First-principles data

[GGA-PBEsol] Zr5TaPd2Zn4 in I4/mmm (remark: doubtful: the cell and its end members may not have kept one structure): energy of mixing from Zr3PdZn2 and Ta3PdZn2 in the P4/mmm structure = 4.789 meV/atom
[GGA-PBEsol] ZrTa5Pd2Zn4 in I4/mmm (remark: doubtful: the cell and its end members may not have kept one structure): energy of mixing from Zr3PdZn2 and Ta3PdZn2 in the P4/mmm structure = 7.662 meV/atom
[GGA-PBEsol] ZrTa2PdZn2 in I4mm (remark: doubtful: the cell and its end members may not have kept one structure): energy of mixing from Zr3PdZn2 and Ta3PdZn2 in the P4/mmm structure = 19.72 meV/atom